First-principles data

With DFT-LDA, we obtain for the (001) surface of VOF (P41212) (6.1 Å film) a density of states within about 0.2 eV of the Fermi energy of 0.485 states/eV per atom, a spin polarisation in the vicinity of the Fermi level of 100 % and a largest atomic spin magnetic moment of 2.183 Bohr magnetons.
Calculations on SnZr2(001) (No. 62) (9.1 Å film) with HSE06 hybrid DFT yield a density of states within about 0.2 eV of the Fermi energy of 0.736 states/eV per atom.
Calculations on the (100) surface of TaMo3 (C2/m) (7.9 Å film) with DFT (PBEsol) yield a density of states within about 0.2 eV of the Fermi energy of 0.964 states/eV per atom.
With DFT-LDA, we obtain for CuAgScY (No. 216) a density of states within about 0.2 eV of the Fermi energy of 0.710 states/eV per atom.
With vdW-DF, we obtain for CuAuSr2(100) (No. 11) (11.5 Å film) a density of states within about 0.2 eV of the Fermi energy of 0.482 states/eV per atom.
With BEEF-vdW, we obtain for In2Pd2Sc(10-10) (No. 164) (11.8 Å film) a density of states within about 0.2 eV of the Fermi energy of 0.597 states/eV per atom.
Calculations on Sc2AsS(11-20) (No. 166) (3.7 Å film) with r2SCAN meta-GGA yield a density of states within about 0.2 eV of the Fermi energy of 0.657 states/eV per atom.
With HSE06 hybrid DFT, we obtain for Cu7Ag3(110) (No. 47) (4.0 Å film) (remark: doubtful) a density of states within about 0.2 eV of the Fermi energy of 0.226 states/eV per atom.
Calculations on Ni6Ir2Mn (No. 2) with DFT-LDA (remark: not the ground state) yield a density of states within about 0.2 eV of the Fermi energy of 1.682 states/eV per atom, a spin polarisation in the vicinity of the Fermi level of 11.76 % and a largest atomic spin magnetic moment of 2.539 Bohr magnetons.
With r2SCAN meta-GGA, we obtain for Al3AgNiPt(11-20) (No. 156) (8.6 Å film) a density of states within about 0.2 eV of the Fermi energy of 0.401 states/eV per atom.
With r2SCAN meta-GGA, we obtain for a (001) film of MnYGe (about 14 Å thick (on the ordered crystal's own axes), with La for the outermost Y) a density of states within about 0.2 eV of the Fermi energy of 0.766 states/eV per atom, a spin polarisation in the vicinity of the Fermi level of -4.42 % and a largest atomic spin magnetic moment of 3.306 Bohr magnetons.
Calculations on the (001) surface of CrCoP (Pnma) (9.9 Å film) with r2SCAN meta-GGA (remark: doubtful) yield a density of states within about 0.2 eV of the Fermi energy of 0.825 states/eV per atom, a spin polarisation in the vicinity of the Fermi level of 28.01 % and a largest atomic spin magnetic moment of 3.499 Bohr magnetons.
With rev-vdW-DF2, we obtain for TaZrHfSe6 (No. 146) a density of states within about 0.2 eV of the Fermi energy of 0.400 states/eV per atom.
With HSE06 hybrid DFT, we obtain for ordered NbNiGe0.5Si0.5(010) (No. 26) (7.1 Å film) a density of states within about 0.2 eV of the Fermi energy of 0.600 states/eV per atom.
With r2SCAN+rVV10, we obtain for Zn2Sc(11-20) (No. 191) (8.6 Å film) a density of states within about 0.2 eV of the Fermi energy of 1.008 states/eV per atom.
With HSE06 hybrid DFT, we obtain for VTi4N4(001) (No. 87) (8.4 Å film) a density of states within about 0.2 eV of the Fermi energy of 0.315 states/eV per atom.